Task: estimate the transition-state theory on r²SCAN+rVV10 (no better than guessing on published processes) result for the initial uptake of bis(ethylcyclopentadienyl)ruthenium after the inhibitor trimethoxy(propyl)silane (100 Pa; a full layer wherever it stays) on pristine Ru(0001) compared to a-Ta2O5 with a surface OH density of 4.7 per nm² (precursor supplied at 10 Pa) (remark: this method missed its lab check on sticking probabilities; first steps on ideal surfaces, not a film's selectivity; one patch of a glass that a learned potential made; the slab has a lower form; this approach missed its lab check on selectivity; uptake on Ru(0001) is rough; uptake on Ta2O5 is rough).
Answer: log10(R_Ru(0001)/R_Ta2O5) for uptake at 150 °C 4.1 and log10(R_Ru(0001)/R_Ta2O5) for uptake at 250 °C 2.2